{"compound": "cubic Sc3Zr", "space_group": "#221", "method": "MACE-MPA-0 (machine-learned potential)", "remark": "without LO-TO splitting", "highest phonon wavenumber at q = 0 (without LO–TO splitting) [cm⁻¹]": 194}
{"compound": "tetragonal Ba2RuRhPb2", "space_group": "#115", "method": "r²SCAN", "remark": "without LO-TO splitting", "highest phonon wavenumber at q = 0 (without LO–TO splitting) [cm⁻¹]": 166}
{"compound": "rhombohedral PdPt2Bi2", "space_group": "#166", "method": "HSE", "remark": "without LO-TO splitting", "highest phonon wavenumber at q = 0 (without LO–TO splitting) [cm⁻¹]": 162}
{"compound": "BaLu2O4", "space_group": "Cmcm", "method": "HSE12s", "remark": "without LO-TO splitting", "highest phonon wavenumber at q = 0 (without LO–TO splitting) [cm⁻¹]": 609}
{"compound": "orthorhombic BaYAgSSe2", "space_group": "#63", "method": "PET-MAD-S 1.6+D3(BJ) (machine-learned potential)", "remark": "without LO-TO splitting", "highest phonon wavenumber at q = 0 (without LO–TO splitting) [cm⁻¹]": 263}
{"compound": "tetragonal Zr2As", "space_group": "#139", "system": "-2% uniaxial strain along [001]", "method": "GGA-PBEsol", "remark": "without LO-TO splitting", "highest phonon wavenumber at q = 0 (without LO–TO splitting) [cm⁻¹]": 277}
{"compound": "AgTl2GaF6", "space_group": "P-3m1", "method": "PET-MAD-S 1.6 (machine-learned potential)", "remark": "without LO-TO splitting", "highest phonon wavenumber at q = 0 (without LO–TO splitting) [cm⁻¹]": 504}
{"compound": "orthorhombic ordered NbAs0.25P0.75", "space_group": "#25", "system": "-1.5% biaxial strain in the (001) plane", "method": "GGA-PBEsol", "remark": "without LO-TO splitting", "highest phonon wavenumber at q = 0 (without LO–TO splitting) [cm⁻¹]": 392}
{"compound": "CuAu-ordered CuAlSe2", "space_group": "#115", "system": "+0.8% uniaxial strain along [110]", "method": "HSE06+D3", "remark": "without LO-TO splitting", "highest phonon wavenumber at q = 0 (without LO–TO splitting) [cm⁻¹]": 383}
{"compound": "cubic ordered Ta0.5Nb0.5W", "space_group": "#216", "method": "GGA-PBEsol", "remark": "without LO-TO splitting", "highest phonon wavenumber at q = 0 (without LO–TO splitting) [cm⁻¹]": 237}
{"compound": "CdHgZn2Se4", "space_group": "P3m1", "method": "HSE", "remark": "without LO-TO splitting", "highest phonon wavenumber at q = 0 (without LO–TO splitting) [cm⁻¹]": 224}
{"compound": "tetragonal Hf2MoIn", "space_group": "#123", "method": "r²SCAN", "remark": "without LO-TO splitting", "highest phonon wavenumber at q = 0 (without LO–TO splitting) [cm⁻¹]": 198}